We ran DFT (r2SCAN) on the (100) surface of orthorhombic Ti₂PtBa₄O₁₀ [Cmce, #64] (terminated by half a plane of O over 2 O and Ba₄PtTi₂O₄, from the bulk band edges) and found that its electron affinity is 2.70 eV.
When a Mg_Pr center in monoclinic Ga₂Pr₄O₉ [P2₁/c, #14] (site multiplicity 4, Wyckoff letter e, coordinates 0.17 0.62 0.57) is calculated with r2SCAN with HSE06 band edges, the emission width at 300 K (electron capture at charge 0) is 0.75 eV.
When the (001) surface of CsAg3Se2 [C2/m] (ending in Cs over Se) is calculated with r2SCAN+rVV10, the outer atoms move out from slab middle (Cs) is -0.30 Å.
We ran r2SCAN+rVV10 on the (101̄0) surface of trigonal In₂Te [P3̄m1, #164] (terminated by In over Te) and found that its surface energy is 0.40 J/m².
We ran r2SCAN+rVV10 on the (101) surface of tetragonal La₂GeS [I4₁/amd, #141] (terminated by LaS over LaGe) and found that its surface energy is 1.04 J/m².
We ran r2SCAN+rVV10 on monoclinic RhNiTe₄ [P2/m, #10] and found that its layer spacing in the crystal is 5.30 Å and its shortest contact between layers is 3.44 Å.
When the C_B–V_N pair in zinc-blende BN is calculated with hybrid DFT (HSE06) (remark: C_B–v_N can rearrange into a lower defect; v_N can rearrange into a lower defect), the binding energy (positive if they attract) (C_B(+1) + v_N(+1) → C_B–v_N(+2)) is -0.09 eV, the binding energy (positive if they attract) (C_B(+1) + v_N(0) → C_B–v_N(+1)) is 2.01 eV and the binding energy (positive if they attract) (C_B(+1) + v_N(-1) → C_B–v_N(0)) is 2.97 eV.
We ran hybrid DFT (HSE06) on the (100) surface of monoclinic LaCsP₄O₁₂ [P2₁, #4] (terminated by O over half a plane of O and PO, from the bulk band edges) and found that its electron affinity is 2.11 eV.